ZrTiGe2O8 (Immm, no. 71) / DFT (r2SCAN) / volume: 10.5 Å³ per atom
Nb5Au (P4/mmm, no. 123) / hybrid DFT (HSE06) / volume: 17.8 Å³ per atom
SrPdCl4 (I4/mcm, no. 140) / TM / volume: 25.0 Å³ per atom
SrScIn (P4/nmm) / DFT (LDA) / volume: 29.7 Å³ per atom